Crystal & Symmetry & Case & Functional & Remark & Result \\
\hline
Cu3Au(111) on Na2O(111) (antifluorite structure) & - & - & r2SCAN+rVV10 & this method failed a lab check: a work of adhesion's change between two substrates & interfacial work of separation 0.590 J m-2; effective work of adhesion min(W$_{sep}$, 2γ_metal) 0.589 J m-2; contact angle θ 130 ° \\
Pnma PbBr2(001) on R-3c Al2O3(01-12), fit 2 & - & - & r2SCAN+rVV10 & - & interfacial work of separation 0.502 J m-2; minimum atom–atom distance between film and substrate 2.64 Å; interface dipole potential step ΔV 0.0607 eV \\
I4/mmm Th2N2Te(101) on Pnma MoO3(100), fit 2 & - & - & r2SCAN+rVV10 with HSE06 band edges & - & valence band step from MoO$_{3}$ to Th$_{2}$N$_{2}$Te 3.26 eV; conduction band step from MoO$_{3}$ to Th$_{2}$N$_{2}$Te 2.11 eV \\
interface between RuZr and a-SiO$_{2}$ & - & - & r2SCAN with HSE06 band edges & a learned potential made the glass; doubtful & φ$_{Bp}$ 5.50 eV \\
Co$_{2}$Si(101) on top of Ge$_{4}$As$_{2}$Te$_{7}$(0001) & - & - & r2SCAN+rVV10 & this method failed a lab check: work of separation & interfacial work of separation 2.11 J m-2 \\
gamma-yttrium disilicate(010) & - & - & G0W0 from r2SCAN, with the vacuum from r2SCAN & - & G0W0 ionization potential 8.91 eV; G0W0 electron affinity 1.15 eV \\
interface between CrCu and a-ZrO$_{2}$ & - & - & DFT (r2SCAN) & a learned potential made the glass & vacuum WF of the gate electrode with the dielectric removed 4.13 eV; work of adhesion W$_{ad}$ for rigid separation 1.67 J m-2 \\
P-3m1 Co2AlSi2(11-20) on Ia-3 La2O3(110) & - & - & r2SCAN+rVV10 & - & minimum atom–atom distance between film and substrate 1.70 Å; interface dipole potential step ΔV 2.81 eV \\
NaPd4Zn8 & I4/mmm & (111) surface & DFT (r2SCAN) & - & γ$_{surf}$ 1.09 J m-2 \\
LaPd$_{3}$(110) on top of Sr$_{2}$GeSe$_{4}$(010) & - & - & r2SCAN+rVV10 & this method failed a lab check: work of separation & interfacial work of separation 1.37 J m-2 \\
Y$_{2}$Ti$_{2}$O$_{7}$(100) on a monoclinic BiVO$_{4}$(010) substrate & - & - & r2SCAN+rVV10 with HSE06 band edges & - & valence band step from BiVO$_{4}$ to Y$_{2}$Ti$_{2}$O$_{7}$ 0.439 eV; conduction band step from BiVO$_{4}$ to Y$_{2}$Ti$_{2}$O$_{7}$ 1.80 eV \\
monolayer GaTe/Nb$_{2}$CS$_{2}$ & - & - & r2SCAN+rVV10 with HSE06 band edges & this method failed a lab check: a barrier's change between two contacts, against spectra & φ$_{Bn}$ 1.78 eV; φ$_{Bp}$ 0.346 eV \\
Ta(110) on top of TiO$_{2}$(101) (rutile structure) & - & - & r2SCAN+rVV10 with HSE06 band edges & - & φ$_{Bn}$ 0.416 eV \\
CoF$_{2}$(100) on a GaAs(110) substrate & - & - & r2SCAN+rVV10 with HSE06 band edges & - & valence band step from GaAs to CoF$_{2}$ -2.74 eV; conduction band step from GaAs to CoF$_{2}$ 0.920 eV \\
P42/mnm MgF2(110) on Imma Zn2SnO4(100) [spinel (110)], fit 2 & - & - & r2SCAN+rVV10 with HSE06 band edges & - & valence band step from Zn$_{2}$SnO$_{4}$ to MgF$_{2}$ -3.86 eV; conduction band step from Zn$_{2}$SnO$_{4}$ to MgF$_{2}$ 2.96 eV \\
Fm-3m Pd(100) on Amm2 BaTiO3(100) & - & - & r2SCAN+rVV10 with HSE06 band edges & this method failed a lab check: a barrier's change between two metals on one substrate & φ$_{Bn}$ 0.640 eV; φ$_{Bp}$ 2.88 eV \\
TiNiCu & I4mm & - & DFT (r2SCAN) & - & calculated VBM–CBM gap 0.00 eV \\
MgB$_{7}$(011) on top of MoSe$_{2}$(0001), coincidence cell 2 & - & - & r2SCAN+rVV10 & - & interfacial work of separation 0.685 J m-2; minimum atom–atom distance between film and substrate 2.18 Å; interface dipole potential step ΔV 0.348 eV \\
NbSb$_{2}$(001) on top of CdSnP$_{2}$(110) & - & - & r2SCAN+rVV10 & - & minimum atom–atom distance between film and substrate 2.42 Å; interface dipole potential step ΔV -1.30 eV \\
Rb$_{2}$PtS$_{2}$(011) on an AlGaAs$_{2}$(100) [zincblende (110)] substrate & - & - & r2SCAN+rVV10 with HSE06 band edges & - & valence band step from AlGaAs$_{2}$ to Rb$_{2}$PtS$_{2}$ 0.985 eV; conduction band step from AlGaAs$_{2}$ to Rb$_{2}$PtS$_{2}$ 1.65 eV \\
monolayer WSSe (S side down)/Fe(110) & - & - & r2SCAN+rVV10 & - & work of adhesion W$_{adh}$ for rigid separation 1.35 J m-2; monolayer–substrate separation 2.17 Å; contact work function 5.06 eV; vacuum level change (sheet-covered minus bare surface) -1.10 eV \\
P-3m1 BaMg2Bi2(0001) on P63mc CdS(0001)A & - & - & r2SCAN+rVV10 & - & interfacial work of separation 0.967 J m-2; minimum atom–atom distance between film and substrate 2.60 Å; interface dipole potential step ΔV -0.654 eV \\
C2/m Ta2Te3(20-1) on I4/mcm CoSn2(110) & - & - & r2SCAN+rVV10 & - & interfacial work of separation 0.477 J m-2; minimum atom–atom distance between film and substrate 2.84 Å; work function difference (Ta$_{2}$Te$_{3}$ minus CoSn$_{2}$) 0.306 eV \\
bilayer with LaOBr on top of SnS & - & - & r2SCAN+rVV10 with HSE06 band edges & this method failed a lab check: barrier for holes & valence band step from LaOBr to SnS 2.88 eV \\